r²SCAN+rVV10 run on hydrogenated amorphous silicon carbonitride (SiCN:H) with 39% H (modelled as Si36N22C28H54), reaction Si-N + H2 → Si-H + H-N of one molecule with one Si-N bond, at one 1.77 Å bond picked for a low product, with the attacked Si bonded to 1 H, 1 N and 2 C, and the leaving N to 1 H and 2 Si at angles of 114° and 121° to the bond, in the product (remark: the glass is a bond-switching model) finished: Bader charge of the attacked Si = 2.70 e, Bader charge of the leaving N = -1.60 e, Bader charge of the molecule's attacking H = -0.66 e, Bader charge of the transferred H = 0.40 e